{"compound": "Mo solute at the fcc Rh Σ3 (112)[1-10] STGB", "system": "substituted for Rh, areal solute concentration 2.83 atoms/nm²", "method": "PBEsol + Landauer transport", "remark": "the same calculation in r2SCAN missed its lab check on pure metals' clean boundaries; the solute hardly binds there; the solute's site lies off the boundary plane; may not be converged", "specific resistance added to the clean boundary's [fΩ m²]": 0.066, "specific resistance [fΩ m²]": 0.451, "mean electron reflection probability [%]": 50.9, "Landauer conductance per area [×10¹⁵ S/m²]": 1.128}
{"compound": "Ni-site W in the Σ5 (210)/[001] symmetric tilt GB of NiAl with the CsCl structure", "system": "areal solute density 5.45 atoms/nm²", "method": "PBEsol + Landauer transport", "remark": "the same calculation in r2SCAN missed its lab check on pure metals' clean boundaries; the solute changed the boundary's structure; may not be converged", "specific resistance added to the clean boundary's [fΩ m²]": 0.842, "specific resistance [fΩ m²]": 1.62, "mean electron reflection probability [%]": 62.4, "Landauer conductance per area [×10¹⁵ S/m²]": 0.3842}
{"compound": "F at the Σ17 (410)[001] symmetric-tilt GB of fcc Cu", "system": "substituted for Cu, areal solute concentration 3.79 atoms/nm²", "method": "LAK + Landauer transport", "remark": "the same calculation in r2SCAN missed its lab check on pure metals' clean boundaries; the solute changed the boundary's structure; may not be converged", "specific resistance added to the clean boundary's [fΩ m²]": 0.38, "specific resistance [fΩ m²]": 0.513, "mean electron reflection probability [%]": 36.8, "Landauer conductance per area [×10¹⁵ S/m²]": 0.7166}
{"compound": "C solute at the bcc W Σ13 (431)[-111] STGB", "system": "at interstitial sites, 0.98 atoms nm⁻² of solute", "method": "LAK + Landauer transport", "remark": "the same calculation in r2SCAN missed its lab check on pure metals' clean boundaries; the functionals differ widely on the added resistance; may not be converged", "specific resistance added to the clean boundary's [fΩ m²]": -0.14, "specific resistance [fΩ m²]": 1.76, "mean electron reflection probability [%]": 55.9, "Landauer conductance per area [×10¹⁵ S/m²]": 0.3171}
{"compound": "S at the Σ9 (114)[1-10] symmetric tilt boundary in face-centred cubic Ir", "system": "at interstitial sites, 0.8 atoms nm⁻² of solute", "method": "LAK + Landauer transport", "remark": "the same calculation in r2SCAN missed its lab check on pure metals' clean boundaries; a lower structure may exist; may not be converged", "specific resistance added to the clean boundary's [fΩ m²]": 0.035, "specific resistance [fΩ m²]": 0.605, "mean electron reflection probability [%]": 54.9, "Landauer conductance per area [×10¹⁵ S/m²]": 0.9076}
{"compound": "Sn at the (10-13)[1-210] symmetric tilt grain boundary in hcp Ru", "system": "substituting for Ru, 4.5 solute atoms per nm²", "method": "r²SCAN + Landauer transport", "remark": "this method missed its lab check on pure metals' clean boundaries; may not be converged", "specific resistance added to the clean boundary's [fΩ m²]": 0.348, "specific resistance [fΩ m²]": 0.667, "mean electron reflection probability [%]": 54.0, "Landauer conductance per area [×10¹⁵ S/m²]": 0.8097}
{"compound": "Cu at the Σ11 (113)[1-10] symmetric tilt grain boundary in bcc Mo", "system": "substituting for Mo, 3.04 solute atoms per nm²", "method": "r²SCAN + Landauer transport", "remark": "this method missed its lab check on pure metals' clean boundaries; may not be converged", "specific resistance added to the clean boundary's [fΩ m²]": 0.253, "specific resistance [fΩ m²]": 1.11, "mean electron reflection probability [%]": 57.6, "Landauer conductance per area [×10¹⁵ S/m²]": 0.5182}